Computed values

tetragonal CoRu2MgC [P4/mmm] / MS-B86bl / formation energy 0.07 eV/atom